DFT results

1. Pd2Cu3Zn4In (R-3m): a learned potential, quasi-harmonic to first order, on a structure that the potential relaxed and DFT didn't mean linear thermal expansivity at 300 K calculated with a machine-learned force field (MLFF) 17.1 10⁻⁶/K, MLIP-predicted mean CLTE, 300 K to 1000 K 17.6 10⁻⁶/K, Grüneisen γ (300 K, ML potential) 2.30, thermal pressure coefficient at 300 K from a machine-learning potential 6.53 MPa/K, lattice thermal expansion coefficient (1/a)(da/dT) at 300 K with an ML potential 17.5 10⁻⁶/K, α<sub>b</sub> (300 K, MLIP) 17.5 10⁻⁶/K
2. Th<sub>6</sub>C (C2/m): r2SCAN, from the optical spectrum ħω_p (Drude) 4.35 eV
3. SrAl(HF<sub>2</sub>)F<sub>4</sub> (C2), gap: G0W0: the Bethe-Salpeter equation (on r2SCAN's bands) S<sub>1</sub> exciton binding energy (BSE) 1.349 eV, splitting between the lowest singlet and the lowest bright exciton 0.000 meV, E(first non-dark singlet) − E(S<sub>1</sub>) 0.000 meV, total oscillator strength per unit volume of the lowest-energy bright exciton 0.46 per nm³, oscillator strength f of the lowest-energy bright exciton, maximized over light polarization 1.4 per nm³, exciton singlet–triplet splitting 108.4 meV
4. BiHg2BeF7 (P1): DFT-r2SCAN V/N 15 Å3/atom
5. tetragonal SrBi<sub>2</sub>Ta<sub>2</sub>O<sub>9</sub>: DFT-r2SCAN electron effective mass for density of states calculations 1.09 mₑ, electron effective mass in the lightest direction 0.34 mₑ, maximum directional electron effective mass 7.58 mₑ, energy of the next band above the CBM at the same k-point, relative to the CBM 0.02 eV, hole DOS mass 5.47 mₑ, hole effective mass in the lightest direction 2.98 mₑ
6. BaCa2PtAu3 (Imm2): DFT-r2SCAN calculated density 9.20 g cm⁻³, energy above the convex hull of competing phases 38 meV atom⁻¹, atomization energy per atom 4.01 eV per atom, electronic density of states at the Fermi level N(E<sub>F</sub>) 0.39 per eV per atom
7. Ti<sub>5</sub>ON<sub>4</sub> (I4/mmm): DFT-r2SCAN heat of formation -2.1 eV per atom
8. Ga2OSe2 (Cm): r2SCAN+rVV10 net magnetization 0.0 μ_B/atom